Ag2CuSn (P21/m) was studied in DFT (PBE) (remark: doubtful: it includes the strain energy of another functional's geometry), where its formation energy per atom equals 0.07 eV atom⁻¹.

The (11-20) surface of Si2CGe (P3m1) (3.5 Å film) was studied in DFT (PBE) (remark: doubtful: the gap is so narrow that the bands may be crossed or inverted), where its calculated bandgap equals 0.03 eV.

HfWN₂ (hafnium tungsten nitride) (P6̄m2) was studied in r2SCAN meta-GGA, where its electronic density of states near the Fermi level (within about 0.4 eV) equals 0.276 states/eV per atom.

A (010)-oriented surface of IrPtGe₂ (iridium platinum germanide) (Pmc2₁) (6.3 Å thick layer) was studied in DFT (PBEsol) (remark: doubtful: it includes the strain energy of another functional's geometry), where its surface formation energy equals 2.01 J m⁻².